thermal ALD of Ru on Ru(0001) using RuH2(PF3)4 and N2H4 (doses: 10 Pa for 2 s then 100 Pa for 10 s, with 5 s purges) was studied in a mean-field microkinetic model on r2SCAN+rVV10//rev-vdW-DF2 (worse than guessing on published processes) (remark: this model missed its lab check; unlimited, CVD-like growth from an endless supply of gas), where its net Ru deposition per ALD cycle at 200 °C equals 0.21 atoms/nm².